Calculations on triclinic SrAgF6 [P-1] with r2SCAN yield a modulus of rigidity of 24.1 GPa, an E-modulus of 62.1 GPa, a Poisson's coefficient ν of 0.29, a ρ_calc of 4.93 g/cm^3, a bulk modulus −V(∂P/∂V) of 45.8 GPa and an AU of 1.8. Calculations on cubic Cs6VCl8 [Fm-3m] with HSE06 yield a calculated bandgap energy of 3.16 eV.